1. a-Zn₂SiO₄, reaction Zn-O + H2 → Zn-H + H-O of one molecule with one Zn-O bond, at one 3.4 Å bond picked for a low transition state, with the attacked Zn bonded to 3 O, and the leaving O to 1 Si and 1 Zn at angles of 107° and 120° to the bond, at the transition state: r²SCAN+rVV10 (remark: a learned potential made the glass; other bonds change too; reducing the cations instead may be far more favourable; the attacked bond doesn't fully break) attacked-Zn Bader charge 1.26 e, QTAIM charge of the leaving O atom -1.46 e, Bader charge of the molecule's attacking hydrogen -0.32 e, net Bader charge on the transferring H 0.34 e
2. a-InGaZnO₄, reaction Zn-O + H2 → Zn-H + H-O of one molecule with one Zn-O bond, at one 1.99 Å bond picked as typical, with the attacked Zn bonded to 4 O, and the leaving O to 3 Zn and 1 In at angles of 107°, 108° and 126° to the bond, at the transition state: r²SCAN+rVV10 (remark: a learned potential made the glass; other bonds change too; reducing the cations instead may be far more favourable) attacked-Zn Bader charge 1.27 e, QTAIM charge of the leaving O atom -1.23 e, Bader charge of the molecule's attacking hydrogen -0.31 e, net Bader charge on the transferring H 0.29 e
3. a-ZnSnO₃, reaction Zn-O + NH3 → Zn-NH2 + H-O of one molecule with one Zn-O bond, before adsorption, representative 1.91 Å Zn–O bond, attacked Zn with 4 O neighbours, leaving O with 2 Zn + 1 Sn neighbours at 103°, 117° to the bond: r²SCAN+rVV10 (remark: a learned potential made the glass) attacked-Zn Bader charge 1.28 e, QTAIM charge of the leaving O atom -1.25 e